Calculated properties

The 119Sn Mössbauer spectrum of Ag3Sn5P6 [I-43m] was studied in r2SCAN, where its site-averaged isomer shift δIS (CaSnO₃ or SnO₂ reference) equals 2.03 mm/s.
LaCuGa₄ [No. 63] was studied in r2SCAN, where its spectral width of the indefinite-permittivity range equals 0.00 eV and its mean imaginary dielectric constant ε₂ due to interband transitions at wavelengths of 800 to 2500 nm equals 61.
Within r²SCAN+rVV10 shifted to the HSE06 gap, C₉H₁₁Cl₃N₂O₃ [No. 2] is found to have a n(589 nm) at 55° from the b axis of 1.58, a n(589 nm) at 36° from the b axis of 1.73 and a n(589 nm) at 38° from c of 1.80.
Ba2InBiP [P21/m] was studied in r²SCAN+rVV10, where its DOS(EF) equals 0.51 per eV per atom.
Within r2SCAN, LiMgPdF6 [P42nm] is found to have an absolute difference between majority- and minority-spin VBM energies of 1.12 eV and a fully spin-polarised energy range at the bottom of the conduction band of 0.56 eV.
Rb2YNp3O12 [P-1] was studied in r²SCAN+U, where its electric field gradient (EFG) Vzz at rubidium nuclei equals 0.38 ×10²¹ V/m², its asymmetry parameter η of the Rb EFG tensor equals 0.65, its modulus of the rubidium nuclear quadrupole coupling e²Qq/h equals 1.24 MHz, its frequency of the uppermost Rb NQR line equals 0.661 MHz, its electric field gradient (EFG) Vzz at yttrium nuclei equals -4.31 ×10²¹ V/m² and its asymmetry parameter η of the Y EFG tensor equals 0.56.
MgRhB [No. 180] was studied in r2SCAN (remark: metallic, and in good metals electrons carry most of the heat), where its electron thermal conductivity ke at 300 K (WF law) equals 5.8 W m-1 K-1, its bulk modulus divided by modulus of rigidity equals 2.08, its compressional wave velocity equals 6.76 km/s, its transverse wave speed cT equals 3.66 km/s, its average sound speed v_avg equals 4.08 km/s, its Debye temperature equals 525 K and its minimum lattice thermal conductivity κ_min equals 1.5 W m-1 K-1.
K₄InO₃ [No. 2] was studied in r²SCAN+SOC, where its energy separation of the spin-split valence bands equals 0.00 meV, its valence-band spin-splitting coefficient α equals 0.00 eV Å, its spin splitting of the conduction band equals 0.00 meV and its spin-splitting coefficient α for conduction electrons equals 0.00 eV Å.